DFT results

At the r2SCAN+rVV10 level, La3HfBi5 in P63/mcm shows a net spin moment of 0.00 μ_B/atom.
At the r²SCAN level, Sc2TcIn in P4/mmm shows a net spin moment of 0.00 μ_B/atom.
At the r²SCAN level, PtAl5 in I4/mcm shows a net spin moment of 0.00 μ_B/atom.
At the r²SCAN level, ScS in P-6m2 shows a net spin moment of 0.43 μ_B/atom.
According to PBEsol, Er3AuGeS7 in P63 (remark: 4f moments left out) has a net spin moment of 0.00 μ_B/atom.
According to r2SCAN+rVV10, K3NaBaSb2 in R3m has a net spin moment of 0.00 μ_B/atom.
At the r²SCAN level, KNa in P63/mmc shows a net spin moment of 0.00 μ_B/atom.
At the r2SCAN+rVV10 level, orthorhombic SrH2 shows a net spin moment of 0.00 μ_B/atom.